Computed values

vdW-DF2 run on RuBiAs in P21/c, (010) surface, 9.7 Å film finished: DOS within ~0.2 eV of EF = 0.501 states/eV per atom
SOGGA11 run on Sr2Cu2ScAlN2 in Imma (remark: doubtful: it includes the strain energy of another functional's geometry) finished: formation energy referenced to the P4/nmm phases of SrCuAlN and SrCuScN = 13.19 meV per atom
rev-vdW-DF2+U+SOC run on GdFe2B2 in I4/mmm, (101) surface, 13.4 Å film (remark: doubtful: it includes the strain energy of another functional's geometry) finished: surface energy = 2.7 J/m2
r2SCAN run on orthorhombic TiTaCoRuAl4 in No. 25 finished: crystal density = 6.834 g/cc, average nearest-neighbor distance ⟨dNN⟩ = 2.618 Å, average bond length from Co to its 12 closest atoms = 2.647 Å, average bond length from Ru to its 12 closest atoms = 2.647 Å
r2SCAN run on IrSbAs in P21/c, (100) surface, 11.6 Å film finished: EA = 4.9 eV
PBEsol run on SnGe11Si4 in P1, neutral Ge vacancy (site 4 of 11), 32-atom cell finished: DOS within ~0.4 eV of EF = 0.167 states/eV per atom
vdW-DF3-opt1 run on orthorhombic CaLa2Pd (100) surface in No. 62, 11.1 Å film finished: work function φ = 2.9 eV
AM05 run on tetragonal Rb2MoBr5I in No. 107, neutral I-on-Br antisite defect (I_Br) (5-fold site), 36-atom cell finished: DOS within ~0.4 eV of EF = 0.415 states/eV per atom, spin polarization near the Fermi level = 98.69 %, net magnetic moment of the simulation cell (spin only) = 7.999 μB, highest spin magnetic moment among all atomic sites = 1.694 μB
SevenNet-0 (machine-learned potential) run on monoclinic SrAlP2O8 in No. 12 finished: atomic volume = 13 A^3/atom
HSE06 run on HfSnS4, sheet finished: cell length a = 6.324 Å, lattice parameter b = 7.369 Å, thickness t measured between outermost atomic centres = 2.907 Å
vdW-DF2 run on monoclinic LiLa2MoO6 in No. 14, neutral La vacancy (V_La), 40-atom cell, from the pure elements (remark: doubtful: it includes the strain energy of another functional's geometry) finished: defect formation enthalpy ΔHf = 5.0 eV
PBEsol run on orthorhombic CaV2O5 in No. 59, Sb on the Ca site (Sb_Ca), 1 in 4 (remark: doubtful) finished: net magnetic moment of the simulation cell (spin only) = 0.013 μB, highest spin magnetic moment among all atomic sites = 0.825 μB
HISS+SOC run on tetragonal Zr4AgZn (110) surface in No. 123, 9.2 Å film finished: DOS within ~0.2 eV of EF = 0.773 states/eV per atom
HISS run on tetragonal Li2TlI2Cl in No. 121 finished: atomic volume = 31 A^3/atom
HSE06 run on monoclinic NiCu2Sn4 (010) surface in No. 12, 4.1 Å film finished: calculated VBM–CBM gap = 0.0 eV
HSE06 run on Ru3Ga2Al, (010) surface slab, about 13 Å thick ({110} on the underlying cubic axes), with Ge for the outermost Ga finished: DOS within ~0.2 eV of EF = 0.502 states/eV per atom
HSE06 run on Cs2SbOF5 in I4mm, (100) surface, 9.5 Å film finished: EA = 2.1 eV
r2SCAN+D3(BJ) run on triclinic ScCu2Zn10 in No. 2, neutral Zn vacancy (V_Zn) (14-fold site), 26-atom cell, from the pure elements (remark: doubtful: it includes the strain energy of another functional's geometry) finished: defect formation enthalpy ΔHf = 1.3 eV
r2SCAN+SOC run on monoclinic Ti4Ta4C7N in No. 12, close pair finished: DOS within ~0.4 eV of EF = 0.287 states/eV per atom
PBEsol+DMFT run on cubic Fe3Si in No. 225, Cu on the Si site (Cu_Si), 25% Cu finished: largest paramagnetic-state d-shell local moment at long times = 2.292 μB, largest instantaneous d-electron local moment = 2.581 μB
LDA run on rhombohedral Co3Ag3Cu (11-20) surface in No. 160, 6.7 Å film finished: calculated VBM–CBM gap = 0.0 eV
AM05 run on tetragonal La2AsTe (110) surface in No. 123, 15.6 Å film (remark: doubtful) finished: DOS within ~0.2 eV of EF = 0.436 states/eV per atom
r2SCAN+rVV10 run on hexagonal SnAt2 in No. 186, 2D sheet, 2 layers finished: hole effective mass (harmonic mean over directions) = 1.026 m_0
PBEsol run on orthorhombic Ba3Ag5 (010) surface in No. 63, 11.6 Å film finished: calculated VBM–CBM gap = 0.0 eV
r2SCAN+rVV10 run on orthorhombic Fe2BiSbO8 in No. 71 (remark: not the ground state) finished: ΔEf = -1.4 eV per atom
BLYP run on monoclinic VB3 (001) surface in No. 12, 16.5 Å film finished: DOS within ~0.2 eV of EF = 0.388 states/eV per atom
HSE06 run on tetragonal ScRhPt2 in No. 123, neutral Sc vacancy (V_Sc), 32-atom cell, from the pure elements (remark: doubtful: it includes the strain energy of another functional's geometry) finished: defect formation enthalpy ΔHf = 5.7 eV
r2SCAN+SOC run on rhombohedral BaMgCu2 (11-20) surface in No. 166, 6.8 Å film finished: work function φ = 2.9 eV
LDA run on wolframite InNbO4 (remark: doubtful: it includes the strain energy of another functional's geometry) finished: ΔEf = -2.6 eV per atom
MS-PBEl run on monoclinic ordered Sc0.5Ga0.125Al0.375N in No. 8, neutral Ga self-interstitial (Ga_i), 32-atom cell, from the pure elements (remark: doubtful: it includes the strain energy of another functional's geometry) finished: defect formation enthalpy ΔHf = 5.9 eV
HSE12 run on CuC4N2H4Cl2, neutral C-on-N antisite in a sheet, 26-atom cell (remark: doubtful) finished: calculated maximum gap around the Fermi energy = 2.912 eV
r2SCAN+SOC run on tetragonal Pt5Al (110) surface in No. 123, 3.9 Å film finished: DOS within ~0.2 eV of EF = 1.019 states/eV per atom